* braunite (Mn7SiO12): r2SCAN+U net moment 1.4 μB per atom
* Ca7PbZn24O32 (No. 1): B3LYP net moment 0.0 μB per atom
* AgZn2InTe4 (No. 6): r2SCAN+rVV10 net moment 0.0 μB per atom
* Sc3Mg2Pd3 (P63/mcm): r2SCAN meta-GGA net moment 0.0 μB per atom